First-principles data

NaBaZnSb (F-43m), on the lattice of NaBaHgSb by GGA-PBEsol => Poisson's ratio (Hill average) 0.286, longitudinal speed of sound in a polycrystal 2.933 km/s, transverse speed of sound in a polycrystal 1.605 km/s, elastic Debye temperature 169.7 K